[DFT-LDA] GaBr2I (C2/m): directionally averaged hole effective mass (harmonic mean) = 2.180 m_e, Hill-averaged shear modulus G_H = 4.97 GPa, modulus of elasticity (Hill average) = 12.90 GPa, polycrystalline Poisson's ratio ν (Hill average) = 0.297
[mBJ] Ga2AlBN4 (P-42m): directionally averaged hole effective mass (harmonic mean) = 0.714 m_e
[rVV10] HfZrPt2S8 (C2/m) (remark: doubtful): directionally averaged hole effective mass (harmonic mean) = 0.878 m_e
[HSE06 hybrid DFT] Ca2Al2S5 (Ima2) (remark: doubtful): directionally averaged hole effective mass (harmonic mean) = 0.631 m_e
[optB88-vdW] SrGe2Br6 (C2/m): directionally averaged hole effective mass (harmonic mean) = 1.179 m_e
[r2SCAN meta-GGA] Bi2ScAlO6 (R-3) (remark: doubtful): directionally averaged hole effective mass (harmonic mean) = 1.579 m_e
[WC] Sr2CaSe3 (P-3m1): directionally averaged hole effective mass (harmonic mean) = 0.403 m_e
[TPSS] Li2SnSSe2 (Imm2): directionally averaged hole effective mass (harmonic mean) = 0.929 m_e
[DFT (PBEsol)] ordered Rb2KAu2Br0.5Cl0.5 (Imm2): directionally averaged hole effective mass (harmonic mean) = 0.255 m_e, highest Γ-point phonon frequency of the simulation cell = 128.3 cm^-1, mixing enthalpy with respect to I4/mmm Rb6Au4BrCl and I4/mmm K6Au4BrCl = 3.148 meV per atom
[r2SCAN meta-GGA] ordered In0.5AlGa0.5O3 (Cm): directionally averaged hole effective mass (harmonic mean) = 2.766 m_e, highest Γ-point phonon frequency of the simulation cell = 772.3 cm^-1, mixing enthalpy with respect to Cm InAl3O6 and Cm InGa3O6 = 8.313 meV per atom
[HISS] Bi4AsPSe3S (Cm): directionally averaged hole effective mass (harmonic mean) = 0.260 m_e
[HSE06 hybrid DFT] Ca2OTe (I-42d) (remark: doubtful): directionally averaged hole effective mass (harmonic mean) = 1.784 m_e
[r2SCAN+D3(BJ)] tetragonal antiperovskite Li2HOCl: directionally averaged hole effective mass (harmonic mean) = 1.394 m_e
[DFT (PBEsol)] Cs2PuBrCl5 (Cm) (remark: doubtful): directionally averaged hole effective mass (harmonic mean) = 5.227 m_e
[r2SCAN meta-GGA] Cs2TaOBr3Cl2 (Fmm2): directionally averaged hole effective mass (harmonic mean) = 1.222 m_e, highest Γ-point phonon frequency of the simulation cell = 932.5 cm^-1, mixing enthalpy with respect to I4mm Cs2TaOCl5 and I4mm Cs2TaOBr5 = -0.252 meV per atom
[DFT (PBEsol)] Ca6ZrSe2S6 (Fm-3m): directionally averaged hole effective mass (harmonic mean) = 0.572 m_e, Hill-averaged shear modulus G_H = 34.30 GPa, modulus of elasticity (Hill average) = 84.30 GPa, elastic tensor component C11 = 114.7 GPa, elastic tensor component C12 = 20.40 GPa
[DFT (PBEsol)] K2Li2ZrTe4 (C222): directionally averaged hole effective mass (harmonic mean) = 0.582 m_e, Hill-averaged shear modulus G_H = 6.45 GPa, modulus of elasticity (Hill average) = 16.83 GPa, polycrystalline Poisson's ratio ν (Hill average) = 0.305, polycrystalline longitudinal elastic wave velocity v_l = 2.439 km/s
[LAK] Sr2HgO2Cl2 (C2/m) (remark: doubtful): directionally averaged hole effective mass (harmonic mean) = 3.258 m_e
[DFT (PBEsol)] Fr2NaTl3Cl6 (Amm2): directionally averaged hole effective mass (harmonic mean) = 0.754 m_e
[r2SCAN+D3(BJ)] Cd2ZrO4 (Imma): directionally averaged hole effective mass (harmonic mean) = 1.493 m_e
[rev-vdW-DF2] RbCsAg4P2 (I-4m2): directionally averaged hole effective mass (harmonic mean) = 0.385 m_e
[r2SCAN meta-GGA] Ga2B3P5 (Imm2): directionally averaged hole effective mass (harmonic mean) = 0.350 m_e
[AM05] Li2GeN2 (I4/mmm): directionally averaged hole effective mass (harmonic mean) = 1.163 m_e, Hill-averaged shear modulus G_H = 10.55 GPa, modulus of elasticity (Hill average) = 29.20 GPa, elastic tensor component C11 = 58.10 GPa, elastic tensor component C12 = 17.66 GPa
[DFT (PBEsol)] SrLaPS (R3m): directionally averaged hole effective mass (harmonic mean) = 0.612 m_e